Computed values

crystal	symmetry	case	theory	remark	result
GdP5(10-1) surface	P21/m	2 P termination above GdP2, from the bulk band edges	r2SCAN	-	E_vac − E_VBM 5.48 eV
Y2(CO3)3	I213	F_O defect, Wyckoff site 12b, x = 0.48, y = 0, z = 0.25, growth conditions minimizing the defect formation energy	r2SCAN with HSE06 band edges	further charges may be stable	E_form at the VBM (q = +1) -1.48 eV; E_form at the VBM (q = 0) 3.06 eV; E_form at the VBM (q = -1) 7.04 eV